Simulation summary

1. 4H-SiC (space group P6_3mc), boron–beryllium complex (B_C–Be_Si), 4H polytype, charge -2, spin 1/2, on the hexagonal site of Si and the quasi-cubic site of C, about Cs symmetry, nucleus: C with 4 Si at 1.88 to 1.91 Å, 3.08 Å from the atom with the most spin: r²SCAN on HSE06 geometries net spin on the atom (in its Voronoi cell) 0.029 electrons
2. amorphous multicomponent oxide with In, Ga and Zn cations in a mole ratio of 1:3:2, O atom (bonded to 1 In, 1 Ga and 2 Zn at 1.83 to 2.22 Å), defect-free, melt-quenched sample 6: r²SCAN with semicore states (remark: such values missed their lab check; a learned potential made the glass) quadrupole coupling C_Q of ¹⁷O -4.22 MHz
3. O interstitial at SiO2/4H-SiC interfaces on the two polar faces, 0.6 Å into the amorphous SiO2 from interface 2, the C face, (000-1), of 4H-SiC against SiO2, bonded to 2 Si at charge 0, bonded to 2 Si at charge -2, Fermi level at the VBM of 4H-SiC, against O2 molecules: HISS (remark: one site in one model; includes a wider rearrangement of the stack; its rebonding leaves an atom further out short of a bond; the defect moves or rebonds away from this site; not checked against measurements) formation energy (charge -1) 0.87 eV
4. MFM capacitor at V = 0 (film: Pca21 Hf0.5Zr0.5O2 (001), both electrodes: Mo (110)), 8 cation planes thick, ordered alloy, bcc Mo strained to fit the film, abrupt single-domain model, polarization counted from cubic fluorite, polarized from bottom to top, with one added O atom in the bottom electrode, one per 79 Å², neutral cell, planes counted from the interface that the polarization points away from: r²SCAN+rVV10 (remark: not checked against measurements) defect-induced band shift relative to the Fermi level in cation plane 7 -0.06 eV, defect-induced band shift relative to the Fermi level in cation plane 8 -0.03 eV
5. reactant complex of the gas-phase protolysis Co(Me-amd)2 + N2H4 → Co(Me-amd)(NH2NH) + HMe-amd, quartet; HMe-amd: N,N'-dimethylacetamidine, Me-amd: N,N'-dimethylacetamidinate: PW6B95-D3(BJ)//ωB97X-D3(BJ) (remark: not checked against measurements) enthalpy at 298 K relative to the separated reactants -49.4 kJ/mol
6. formation of Al(CH2)(CH3)Cl and OH from Al(CH3)2Cl and a free O atom via gas-phase abstraction: ωB97X-D3(BJ) Hirshfeld charge on the Al in the first product 0.55 e, O-H distance (new bond in the second product) 0.98 Å, O-H Mayer bond order (new bond in the second product) 0.99, Hirshfeld charge on the O in the second product -0.17 e
7. aminated (001)-oriented monoclinic HfO2 with surface densities of 3.8 nm⁻² for bridging NH2 and 3.8 nm⁻² for bridging OH, O atom (bonded to 2 H, and to Hf of the surface; donating an H bond to O) of intact adsorbed H2O, adsorbed at a surface density of 0.95 × 10¹⁴ per cm²: PBEsol ΔSCF on r²SCAN+rVV10 geometries (remark: its lab check passed, but had no case like this; the surface is metastable, as it has a lower form; at best metastable, as a reacted form is lower) core-level O 1s binding energy (from the vacuum level of the adsorbate-free surface, calibrated to one measured line) 538.51 eV, core-level O 1s binding-energy shift (relative to the substrate's own line) 3.69 eV
8. amorphous InGaZnO4 surface model (OH coverage = 6.9 nm⁻²), band of the antisymmetric C-H stretch of CH2 bonded to C and N (2 modes per cell) at the reacting site before the step O-H* + O-SiH2(NEt2)* → (O)2SiH2* + HNEt2 (earlier: SiH2(NEt2)2 binds at O-H and loses NEt2 as HNEt2), 1.2 nm² surface cell: PBEsol (remark: such values missed their lab check in r2SCAN+rVV10; one small patch, and a learned potential made the glass) harmonic wavenumber (intensity-weighted mean) 2969 cm-1
9. zinc-blende ZnS (space group F-43m), nickel dopant on a zinc site (Ni_Zn), spin magnetic moments of 2 and 1 μB in charge states 0 and -1, respectively: HSE06 (remark: such values missed their lab check) emission width at 0 K (electron capture at charge 0) 0.19 eV, emission width at 0 K (hole capture at charge -1) 0.20 eV
10. cubic AlRu (space group Pm-3m), Mn_Al-O_i pair, CsCl-type structure, 108-site supercell, separation 1.95 Å, no shared host neighbours, O with 1 Al neighbours: RPBE on rescaled r²SCAN geometries (remark: not checked against measurements; the lone Mn would take another site where the host is poor in Ru) binding energy (positive if they attract) -0.374 eV
11. dissociation step *CCHCH2CHCCHCO → *CHCCHCH2CHC + *CO on the (111) facet of Pt: optB88-vdW//rev-vdW-DF2 (remark: not checked against measurements) reaction energy (each species adsorbed separately) -0.25 eV
12. amorphous In-Ga-Zn oxide (In:Ga:Zn = 1:1:4), Zn atom (bonded to 4 O; 3.69 Å from the defect) at an O vacancy with one H 2.9 Å away (charge -1; as H on metal; the missing O was bonded to 4 Zn; the metals nearest to the vacant site are Zn at 1.1 Å, Zn at 1.6 Å, Zn at 2.2 Å, Zn at 3.2 Å and Zn at 3.3 Å): r²SCAN (remark: such values missed their lab check; a learned potential made the glass; metals trap two of the electrons, and in HSE06 such forms are almost never as stable as charge +1; includes a lasting rearrangement of the glass) quadrupole coupling C_Q of ⁶⁷Zn -22.9 MHz, field-gradient asymmetry η 0.31
13. hydroxylated α-cristobalite SiO2(101) (single silanols, 4.9 OH/nm²), reaction O-H* + O-SiH2(NEt2)* → (O)2SiH2* + HNEt2 (later ligand exchange; following O-H* + SiH2(NEt2)2 → O-SiH2(NEt2)* + HNEt2; the grafted Si is bonded to one O of the surface), cell area 1.63 nm²: HSE06-D3(BJ)//r²SCAN+rVV10 with a CCSD(T) cluster correction (remark: not checked against measurements) reaction energy (to the separated products) 0.20 eV, reaction energy (to the adsorbed products, before desorption) -0.07 eV, desorption energy of the gaseous product 0.27 eV
14. tetragonal TaTiN2 (space group I4_1/amd), vanadium dopant on a tantalum site, alloy with an ordered atomic arrangement: PBEsol on r²SCAN geometries magnetic moment of V 0 μB
15. β-phase ZrF4(-111), reaction Zr* + 4 F* + 2 SiH4(g) → Zr vacancy + ZrH2F2(g) + 2 SiH3F(g) at a top Zr atom (originally bonded to 6 F), 1.80 nm² supercell: r²SCAN+rVV10 (remark: this method missed its lab check on which materials etch) overall reaction energy per atom removed 5.06 eV
16. wurtzite GaN (space group P63mc), P on N's site next to interstitial N, charge 0, spin 1/2, about Cs symmetry, nucleus: Ga with 3 N at 1.92 to 1.93 Å and 1 P at 2.17 Å, 2.17 Å from the atom with the most spin: PBEsol on HSE06 geometries quadrupole coupling eQVzz/h of ⁶⁹Ga 9.12 MHz, net spin on the atom (in its Voronoi cell) 0.003 electrons
17. Zn4 cluster adsorbed on clean ZrN(100), most stable three-dimensional or standing geometry: r²SCAN+rVV10 (remark: the program warned about an electronic state) shortest Zn-Zn distance within the cluster 2.41 Å, shortest distance to a surface N atom 2.19 Å, net Bader charge on the cluster -0.83 e, net Hirshfeld spin moment on the cluster 0.0 μB, adhesion energy against the free cluster frozen in this shape (positive if bound) 3.13 eV
18. rs-MgO (16-f.u. supercell, 8 Mg replaced with Be), lowest-energy configuration located, stress-free, space-group symmetry I41/a, apc ≤ bpc ≤ cpc, clamped single domain at 0 K: LDA (remark: the same calculation in r2SCAN+rVV10 missed its lab check; the rock-salt cell is probably only metastable; the rock-salt cell is far from its ideal form; r2SCAN+rVV10 misses the rise in permittivity seen in real (Be,Mg)O films) mean static permittivity 8.27, static permittivity along a 8.01, static permittivity along b 8.41, static permittivity along c 8.41
19. short-circuited metal-insulator-metal stack (metal: Mo(110), insulator: wurtzite Al0.67Sc0.33N(0001)), 8 cation planes thick, ordered alloy with zigzag chains of the rarer cation, bcc Mo strained to fit the film, abrupt single-domain model, with 1/3 N added for each outermost cation at its top interface: PBEsol on r²SCAN+rVV10 geometries (remark: not checked against measurements; an electrode reconstructed) difference between the polarities in the two interfaces' mean electron barrier (polarized up minus down) 0.02 eV, energy difference between the polarities (polarized up minus down) -0.51 J/m²
20. (OH + H)/Si(100)-(2×1) (one pair per dimer, all OH on one side of the row), surface O atom (bonded to H, and to Si of the adsorbate; donating an H bond to O; 0.6 Å above the adsorbate-free surface's top heavy atom) beside reacted SiCl2 (turned into Cl2HOSi (with OH from the slab, on Si)), adsorbed at a surface density of 0.85 × 10¹⁴ per cm²: r²SCAN+rVV10 (remark: the surface is metastable, as it has a lower form; other products may be lower) bond length O-H 0.98 Å, bond length O-Si (to the adsorbate) 1.62 Å, hydrogen-bond length from H to its acceptor (donated to O) 1.77 Å
21. Zn at the Mo(110)/Si-terminated 3C-SiC(111) coincidence interface, one impurity atom per 0.84 nm², near-coincidence match of 6:5 surface cells, in-plane rotation 19.5°, misfit accommodated by straining SiC 2.3% and 0.2%: r²SCAN (remark: this method missed its lab check; an idealized interface, with no sites tried inside the SiC) Rice-Wang change in the work of separation per solute atom (negative if embrittling) (solute on the Mo fracture surface) -1.22 eV, change in the work of separation per area (solute on the Mo fracture surface) -0.23 J/m²
22. the reaction HfBr2* → HfBr* + Br* on Si-terminated HfSi(210) (axes b < c < a): rev-vdW-DF2 (remark: this method missed its lab check) activation barrier from the adsorbed reactant 1.07 eV
23. zinc-blende GaP (space group F-43m), O on P's site next to a vacancy of Ga, charge 0, spin 1, about C3v symmetry, nucleus: Ga with 4 P at 2.36 to 2.39 Å, 2.36 Å from the atom with the most spin, mean of 6 alike: PBEsol on HSE06 geometries (remark: the isotropic part lacks core polarization) isotropic ⁶⁹Ga hyperfine coupling a -0.53 MHz, axial ⁶⁹Ga hyperfine coupling b (A∥ = a + 2b) 3.19 MHz
24. Ge dangling bond (backed by three O) after F addition, near the GeO2/Ge(001) interface, 3.6 Å from interface 2 on the amorphous GeO2 side: HSE06 (remark: one site in one model; the site was built around H, so may be tight; a lower structure may be missing; not checked against measurements) binding energy (positive if bound) relative to a free F atom (Fermi level at the VBM of Ge) 5.10 eV, binding energy (positive if bound) relative to a free F atom (Fermi level at the CBM of Ge) 5.08 eV